Computed values

Calculations on randomly placed Hf atoms on Al sites in Al (Fm-3m) (2.9 per 100 lattice sites, atoms at rest, averaged over directions) with PBEsol + Kubo-Greenwood yield a residual (zero-temperature) resistivity of 13.1 μΩ-cm and a residual resistivity per unit defect concentration of 4.5 μΩ cm per % of sites.
Calculations on Ag (Fm-3m) (under (111)[-1-12] shear, all other stress components relaxed) with DFT (PBEsol) (remark: past the first instability in r2SCAN) yield a Cauchy shear stress at 14% shear strain of 4.20 GPa, a Cauchy shear stress at 17.5% shear strain of 4.91 GPa, a Cauchy shear stress at 21% shear strain of 5.38 GPa, a Cauchy shear stress at 24.5% shear strain of 5.51 GPa, a Cauchy shear stress at 28% shear strain of 5.40 GPa and a Cauchy shear stress at 31.5% shear strain of 5.13 GPa.
With RPBE, we obtain for Cl substituting for Mo at the coincidence interface of tetragonal MoSi2(110) with Ru(0001) (one impurity atom per 1.24 nm², near-coincidence match of 7:19 surface cells, in-plane rotation 4.2°, misfit accommodated by straining the ruthenium 1.6% and 1.3%) (remark: the same calculation in r2SCAN missed its lab check; an idealized interface, with no sites tried inside the Ru; the conductor would break within itself first) a free-surface minus interface segregation energy per solute atom (Rice-Wang, negative = embrittling), with the solute on the MoSi2 fracture surface of -3.57 eV.
Calculations on the Ga_In-V_In complex in cubic In2O3 (6-fold O-coordinated In site (mean distance 2.19 Å) and 6-fold O-coordinated In site (mean distance 2.19 Å), total magnetic moment 3 μB for q = +2 and 2 μB for q = +1) with r2SCAN meta-GGA (remark: the same atoms are lower as another defect; from an extrapolated curve; such values missed their lab check) yield a relaxation energy in charge state +2, from the equilibrium geometry of charge state +1 of 0.75 eV and a Huang-Rhys parameter for charge state +2, from the relaxed geometry of charge state +1 of 27.
With r2SCAN meta-GGA, we obtain for the point defect Li_Al in Ti2AlN (P6_3/mmc) an atomic magnetic moment of lithium of 0 μB, an Ω_rel of 2.7 Å^3, a closest Li-Ti contact of 2.85 Å and a closest Li-Al contact of 2.93 Å.
With PBE0-D3(BJ)//ωB97X-D3(BJ), we obtain for the gas-phase protolysis SnCl2I2 + HI → SnClI3 + HCl a reaction enthalpy ΔH_r (298 K) of -25.1 kJ/mol.
Calculations on a C atom (bonded to 2 C and N) of intact adsorbed aniline on hydroxylated m-HfO2(-111) with 2.3 terminal OH, 2.3 bridging OH and 2.3 H2O per nm² (areal coverage of 0.76 per square nanometer) with HSE06 ΔSCF on r²SCAN+rVV10 geometries (remark: its lab check passed, but had no case like this) yield a C 1s BE (vs. E_vac of the adsorbate-free surface, one-point calibration to experiment) of 291.11 eV.
Calculations on the gas-phase dissociation CrCp(NH2)⁺ → CrCp + NH2⁺ with ωB97M-V//ωB97X-D3(BJ) (remark: not checked against measurements) yield an E_diss at 0 K of 8.18 eV.
Calculations on the F_O-Ge_La complex in hexagonal La2O3 (charge +1, spin 1/2, on the O site with 6 La at a mean 2.73 Å, about Cs symmetry, nucleus: O with 1 Ge at 1.93 Å and 3 La at 2.50 to 2.58 Å, 1.93 Å from the atom with the most spin) with PBEsol on HSE06 geometries (remark: this charge is never the stable one) yield a ¹⁷O hyperfine coupling (A_xx + A_yy + A_zz)/3 of -91.8 MHz, an axial component of the ¹⁷O hyperfine tensor, (A∥ − A_iso)/2 of -18.2 MHz, a ¹⁷O quadrupole coupling constant of -4.44 MHz and a net unpaired spin inside the atomic Voronoi polyhedron of 0.135 electrons.
Calculations on a Cl atom (in Cl3Ti; bonded to Ti) of the adsorbed product of the step N-H* + TiCl4 → N-TiCl3* + HCl on AlN(10-10) with one NH2 adsorbed at each top-layer Al site and one H at each top-layer N site (areal coverage of 1.08 per square nanometer) with HSE06 ΔSCF on r²SCAN+rVV10 geometries (remark: not checked against measurements; the product may have lower forms) yield a Cl 2p3/2 binding energy shift relative to Cl bonded to Ti in gas-phase TiCl4 of -4.73 eV.
With r²SCAN+rVV10, we obtain for (Sb, N) co-doped anatase TiO2 (1 Sb_Ti + 1 N_O in 16 f.u.) (min-energy config. found, stress = 0, SG Pm) (remark: not checked against measurements) a smallest lattice constant of 3.781 Å, a length of the second-longest cell vector of 3.791 Å, a longest unit-cell edge of 9.595 Å, a V_cell/Z of 34.39 Å^3 and a largest displacement magnitude u_max from ideal positions of 0.11 Å.
With r²SCAN+rVV10, we obtain for one H2 molecule in Zr2Al2O7 (amorphous) (at one cell's bottleneck, in a ring of 3 Al, 2 Zr and 5 O atoms, centred 1.17 Å from the nearest atom of the undisturbed glass, closest contact H to O 1.74 Å) (remark: not checked against measurements; a learned potential made the glass; bonds of the glass change; for the intact gas, which may also react with the glass; a lower path may be missing) an energy barrier for permeation from the gas phase to the highest saddle point on the most favourable path through the glass of 2.17 eV, a percolation barrier for diffusion through the glass, measured from the deepest site of 2.05 eV and a ZPE correction to the permeation barrier of 0.21 eV.
With optB88-vdW//rev-vdW-DF2, we obtain for N2O* → N2* + O* on ethylbenzene-precovered Mo(110) (1.7 molecules/nm²) (1.75 nm² cell, PhEt: ethylbenzene) (remark: the same calculation in rev-vdW-DF2 missed its lab check on clean surfaces' barriers; it may split as it lands; the layer rearranges into a higher form than its reference, and a lower one may exist; the search may have missed a lower arrangement of the layer; no saddle was found on the path) an energy barrier of the proposed pathway from the adsorbed reactant of 0.13 eV.
With r²SCAN with a full core hole, we obtain for an O atom (neighbours Ga at 2.01 Å (which has 5 O), In at 2.04 Å (5 O), Ga at 2.08 Å (5 O), Ga at 2.18 Å (5 O)) in non-crystalline In–Ga–Zn oxide with [In]:[Ga]:[Zn] = 2:3:1 (non-defective cell, melt-quench realization 1, spectrum broadened by 1 eV, photon energies calibrated using the experimental ZnO peak) (remark: such values missed their lab check; a learned potential made the glass) an oxygen K-edge XAS onset (0.25 Mb cross-section threshold) of 532.04 eV, an O K-edge XAS centroid (528–548 eV) of 538.69 eV, an energy of the 1st of 3 peaks in the oxygen K-edge X-ray absorption spectrum of 534.2 eV, an energy position of oxygen K-edge XANES peak 2 of 3 of 536.9 eV and an O K-edge XANES peak position (peak 3 of 3) of 542.8 eV.
With DFT (PBEsol), we obtain for randomly distributed substitutional Ir on Ti sites in TiSi2 (Fddd) (defect-to-lattice-site ratio 11.9:100, corresponding to 36% of the titanium positions) (remark: a cell changed shape, which a film might not allow) a shortest Ir–Ir distance of 2.87 Å, a shortest Ir–Ti distance of 2.88 Å, a shortest Ir–Si distance of 2.35 Å, a shortest Ti–Ti distance of 3.02 Å, a shortest Ti–Si distance of 2.48 Å and a shortest Si–Si distance of 2.36 Å.
Calculations on a self-supporting film (orientation (0001), thickness 1.19 nm) of Co (P6_3/mmc) (slab of 6 atomic layers, ordered F adlayer (9.6 atoms/nm²) on the top surface, 300 K, transport along [11-20], projected onto atomic spheres) with DFT (PBEsol) yield a fraction of the ballistic conductance carried by the adsorbed F atoms of 0.8 %, a layer-resolved ballistic conductance fraction (layer 1 from the top) of 14.8 %, a layer-resolved ballistic conductance fraction (layer 2 from the top) of 14.7 %, a layer-resolved ballistic conductance fraction (layer 3 from the top) of 16.9 %, a layer-resolved ballistic conductance fraction (layer 4 from the top) of 18.1 % and a layer-resolved ballistic conductance fraction (layer 5 from the top) of 15.1 %.
Calculations on the band of the antisymmetric stretch of H bonded to Ge and Si (one mode per cell) at the reacting site after the step Ge2H6(g) → Ge2H5* + H* (at the two atoms of one dimer (bare Ge and bare Ge)) on silicon (001) (clean, 2x1 reconstruction) (lateral cell size 2.4 nm²) with rev-vdW-DF2 (remark: not checked against measurements; the product may have lower forms) yield an integrated IR absorption intensity per cell, polarised along the surface normal of 120 km/mol.
Calculations on the S-decorated V_N near the interface between Si3N4 and the polar GaN surfaces (a-Si3N4/GaN(0001) Ga-face, interface 1, 1.2 Å into the a-Si3N4) with HSE06 hybrid DFT (remark: one site in one model; not checked against measurements) yield an energy released on binding a free S atom, with the defect in charge state +1 both before and after of 5.37 eV, a binding energy of S in the p-type limit (E_F at the GaN VBM, free-atom reference, positive if bound) of 3.65 eV, an energy released on binding a free S atom with the Fermi level in the middle of the GaN band gap of 5.37 eV and an E_b vs. free S atom (E_F = E_c of GaN, > 0 if bound) of 4.55 eV.
With r²SCAN+rVV10//rev-vdW-DF2, we obtain for loss of one H atom from adsorbed Ni(C2H5)Cl to the surface, forming Ni(C2H4)Cl* and H*, on Al-terminated Ni2Al3(10-11) (remark: the same calculation in rev-vdW-DF2 missed its lab check; the barrier may be too low, as DFT didn't follow the whole path) a barrier height from the adsorbed reactant to the transition state of 0.27 eV.
Calculations on the reaction Ni(cyclo[C(CHCH3)CHCHCHCH])* → Ni* + cyclo[C(CHCH3)CHCHCHCH]* on Ni-terminated δ-Ni2Si(100) (axes b < a < c) precovered with 15.3 Si per nm² (1.05 nm² cell) with rev-vdW-DF2 (remark: the saddle has no imaginary mode on a rigid slab; DFT didn't follow the whole path; the saddle is mainly another motion than the bond's breaking) yield a transition-state Ni–C bond length for the bond being broken of 2.10 Å, a Q_ads^TS (Bader, net) of -1.26 e and a zero-point energy contribution to the forward activation barrier of -0.04 eV.
Calculations on the reaction SiH3CH3* → CH3* + SiH3* on Ru/Si-terminated CsCl-type RuSi(110) precovered with 13.4 O per nm² (simulation cell of 0.97 nm² in the surface plane) with harmonic transition-state theory on RPBE//rev-vdW-DF2 (remark: the surface itself rearranges; the layer rearranges into a lower form than its reference; it may split as it lands; the layer has a lower arrangement that the search missed; counts from the reactant's rearranged layer; the top may be too high, as its layer is in a higher form than the reactant's; may include a further rebuilding of the surface; the reactant is unbound in this method, so this means little) yield a log10 k_fwd (s⁻¹) at 200 °C of -38.8, a log10 k_fwd (s⁻¹) at 300 °C of -30.2 and a log10 k_fwd (s⁻¹) at 400 °C of -24.1.
With optB88-vdW on rev-vdW-DF2 geometries, we obtain for an ordered monolayer of the carboxylic acid C5H10O2 (R-COOH → RCOO* + ½ H2, R = butyl) on bare (110) surface of RuAl (molecular coverage 5.32 nm⁻², 2 per periodic cell) (remark: not checked against measurements; r2SCAN+rVV10's magnetism here may be an artefact; noisy by about 0.05 eV) a work function of the bare surface of 4.91 eV.
With HSE06 hybrid DFT, we obtain for oxygen vacancy near the a-La2O3/a-SiO2 interface (site in the amorphous La2O3 film, 3.1 Å off interface 1, CN = 4 (La)) (remark: one site in one model; the glass itself may hold the carrier; a charge may be bound only by the small cell; this method missed its lab check; includes rebonding) an optical (vertical) transition level ε_opt(-1→0) with respect to the valence band maximum of amorphous La2O3 of 3.62 eV, a reorganisation energy released in charge state 0 after vertical charge transition from -1 of 0.77 eV and a mass-weighted structural difference between the equilibrium geometries in charge states 0 and -1 of 6.3 amu^½ Å.
Calculations on PH3/β-Si3N4(0001) with 6.0 nm⁻² Si–H and 6.0 nm⁻² NH (adsorbed without dissociation, 0.67/nm²) with r²SCAN+rVV10 yield a nearest nonbonded approach of adsorbate P to surface H of 2.82 Å and a largest change in P–H bond distance upon adsorption of -0.002 Å.
With LAK on r²SCAN geometries, we obtain for orthorhombic MgZnO2 (Pmc2₁) doped with Sb at 3.12% of the Mg sites, i.e. 6.6×10²⁰ Sb per cm³ (ordered alloy supercell, periodic charge-neutral doping, pristine r2SCAN lattice constants, SOC not included) (remark: not checked against measurements) a change in VBM energy due to doping, with the host atom cores as reference of 0.001 eV, a remaining spectral weight at the top of the valence band of 91 %, a proportion of the VBM wavefunction residing on Sb of 0.0 %, a host-core-aligned shift of the conduction band minimum (CBM) with doping of 0.150 eV, an unfolded weight at the conduction band edge E_c of 89 % and a Sb contribution to the conduction band minimum of 4.9 %.
With DFT (PBEsol), we obtain for intergranular diffusion of B along the Σ13 (431)[-111] symmetric tilt grain boundary of bcc W (remark: the same calculation in r2SCAN missed its lab check) a ΔE for moving the solute from its most stable bulk W site to the segregation site (negative = downhill) of -3.23 eV.
With transition-state theory with Eckart tunneling on CCSD(T)//ωB97X-D3(BJ), we obtain for the reaction of Nb(CH3)3Cl2 with HCOOH to form Nb(HCOO)(CH3)2Cl2 and CH4 in the gas phase (remark: the same calculation in ωB97M-V missed its lab check on rates; its basis overbinds saddles with such heavy atoms, so the barrier is probably too low) a base-10 logarithm of the limiting high-pressure rate constant k_∞ in cm³ molecule⁻¹ s⁻¹ at 100 °C of -17.2, a base-10 logarithm of the limiting high-pressure rate constant k_∞ in cm³ molecule⁻¹ s⁻¹ at 200 °C of -16.8, a base-10 logarithm of the limiting high-pressure rate constant k_∞ in cm³ molecule⁻¹ s⁻¹ at 300 °C of -16.5 and a base-10 logarithm of the limiting high-pressure rate constant k_∞ in cm³ molecule⁻¹ s⁻¹ at 400 °C of -16.3.
Calculations on an NbOI2-type monolayer of ZrOF2 (in a form with no polar shift, on its own relaxed lattice) with DFT-LDA (remark: not checked against measurements; it has no polar well) yield an energy referenced to the polar configuration of 0.0 meV per 8-atom cell.
Calculations on a Ga atom (bonded to 5 O at 1.86 to 2.09 Å) in non-crystalline In–Ga–Zn oxide with [In]:[Ga]:[Zn] = 4:1:1 (defect-free, melt-quenched sample 7) with HSE06 on r²SCAN geometries (remark: such values missed their lab check; a learned potential made the glass; the sign means little, as η is near 1) yield a gallium-71 quadrupolar coupling C_Q of -26.0 MHz.
With ωB97M-V/SMD//B3LYP-D4, we obtain for the reaction HCl + Cd(OH)(SeH)(H2O)2 → CdCl(OH)(H2O)2 + SeH2 in aqueous solution (pure water as a continuum only, non-dissociated solutes at 1 mol/L) (remark: checked against only a few measurements) a ΔG at 25 °C of -28.9 kJ/mol and an electronic energy of reaction of -26.3 kJ/mol.
Calculations on a gain peak (mostly the C-H stretch of CH3 bonded to N; the lower in wavenumber of 2 such) in the infrared difference spectrum (after less before, reacting groups only, field normal to the surface, 20 cm-1 line width) of the step Hf(NMe2)4 → Hf(NMe2)3* + NMe2* on bare (0001)-oriented Ru (lateral cell size 1.0 nm²) with r²SCAN+rVV10 (remark: not checked against measurements; the product may have lower forms) yield a per-cell gain in infrared absorption intensity, given as that of one equally tall line of 87 km/mol.
With r²SCAN with HSE06 band edges, we obtain for Re on Pb's site in PbZrO3 (Pbam) (on the 4h site with 8 O neighbours at a mean 2.73 Å, in the growth that favours it most, with chemical potentials relative to the elements of 0 eV for Re and -0.02 eV for Pb) (remark: an unsure finite-size correction; not checked against measurements) an E_form at the VBM (q = +5) of -6.43 eV.